crystal; symmetry; system; method; remark; result
InAl3P4; P-43m, no. 215; Ti substitutional on Al (Ti_{Al}), chemically ordered alloy; r²SCAN with HSE06 band edges; "such peaks were too low in GaN; this method missed its lab check on levels"; Eem (radiative e⁻ capture, initial charge +1) 1.08 eV
YAl3N4; Cm, no. 8; Ba substitutional on Y (Ba_{Y}), chemically ordered alloy; r²SCAN with HSE06 band edges; "such peaks were too low in GaN; this method missed its lab check on levels"; Eem (radiative e⁻ capture, initial charge 0) 1.53 eV
GaAl3P4; P-43m; Nb on Ga's site, an ordered alloy; r²SCAN with HSE06 band edges; such peaks were too low in GaN; Eem (radiative e⁻ capture, initial charge +1) 1.18 eV
GaAlSb2; P-4m2, no. 115; P substitutional on Al (P_{Al}), chemically ordered alloy; r²SCAN+rVV10 with HSE06 band edges; such peaks were too low in GaN; peak photon energy emitted if hole capture by the 0 charge state is radiative 0.63 eV
MgZnSe2; P-4m2, no. 115; Nb substitutional on Zn (Nb_{Zn}), chemically ordered alloy; r²SCAN+rVV10 with HSE06 band edges; such peaks were too low in GaN; Eem (radiative e⁻ capture, initial charge +2) 1.74 eV
InAlP2; P-4m2, no. 115; Sr substitutional on Al (Sr_{Al}); r²SCAN with HSE06 band edges; "such peaks were too low in GaN; this method missed its lab check on levels"; Eem (radiative e⁻ capture, initial charge 0) 1.46 eV
ferroelectric LiNbO3; R3c; Pt on Li's site; r²SCAN with HSE06 band edges; such peaks were too low in GaN; peak photon energy emitted if hole capture by the -1 charge state is radiative 1.99 eV
Zn4SeS3; P-43m; Sn on S's site, an ordered alloy; r²SCAN with HSE06 band edges; such peaks were too low in GaN; Eem (radiative e⁻ capture, initial charge +1) 1.31 eV
MgZn7Se8; F-43m, no. 216; Zr substitutional on Zn (Zr_{Zn}), atomically ordered alloy, substitution at the 4b Wyckoff site, 4 neighbouring Se atoms, average site–Se distance 2.47 Å; r²SCAN with HSE06 band edges; such peaks were too low in GaN; peak photon energy emitted if hole capture by the +1 charge state is radiative 1.07 eV
Ga7AlAs8; F-43m, no. 216; Mo substitutional on Al (Mo_{Al}), chemically ordered alloy; r²SCAN with HSE06 band edges; "a charge may not be stable; such peaks were too low in GaN"; peak photon energy emitted if hole capture by the 0 charge state is radiative 0.88 eV
Al2SbAs; P-4m2; Ag on Al's site, an ordered alloy; r²SCAN+rVV10 with HSE06 band edges; "a charge may not be stable; such peaks were too low in GaN"; peak photon energy emitted if hole capture by the -2 charge state is radiative 0.97 eV
zinc-blende GaP; F-43m; interstitial Mn; r²SCAN with HSE06 band edges; "a lower state may be missing; such peaks were too low in GaN"; Eem (radiative e⁻ capture, initial charge +2) 1.03 eV
hafnon (HfSiO4); -; Au at an interstitial site (Au_{i}); r²SCAN with HSE06 band edges; "a lower state may be missing; the carriers may be the host's own; such peaks were too low in GaN"; peak photon energy emitted if hole capture by the -1 charge state is radiative 2.35 eV
cubic La2O3; -; Au at an interstitial site (Au_{i}); r²SCAN with HSE06 band edges; "a lower state may be missing; the carriers may be the host's own; such peaks were too low in GaN"; Eem (radiative e⁻ capture, initial charge +3) 1.99 eV
zinc-blende CdTe; F-43m, no. 216; Re substitutional on Cd (Re_{Cd}); r²SCAN+rVV10 with HSE06 band edges + a polaron self-interaction correction; such peaks were too low in GaN; peak photon energy emitted if hole capture by the 0 charge state is radiative 1.03 eV
Al7BN8; Cm, no. 8; Mn substitutional on Al (Mn_{Al}), atomically ordered alloy, substitution at the 4b Wyckoff site, 4 neighbouring N atoms, average site–N distance 1.90 Å; r²SCAN with HSE06 band edges; "such peaks were too low in GaN; this method missed its lab check on levels"; peak photon energy emitted if hole capture by the -1 charge state is radiative 1.92 eV